Simulation summary

* Ti2CN [P3m1], Mo substituting for Ti (site 1 of 6), 1 in 24: PBEsol (remark: doubtful) energy of substitution 2.34 eV
* RhIrY2 [No. 123], Pt(Rh), on 1 of 8 sublattice sites: r²SCAN+rVV10 energy of substitution -0.76 eV
* Al4Cu4Mo3 [No. 8], Au(Cu) (site 4 of 4), on 1 of 12 sublattice sites: HSE06 energy of substitution 0.13 eV
* ordered Sn0.25Ge0.75 [No. 2], Pb(Sn) (next to 2 Ge and 2 Sn), on 1 of 8 sublattice sites: SevenNet-0 (machine-learned potential) energy of substitution 0.37 eV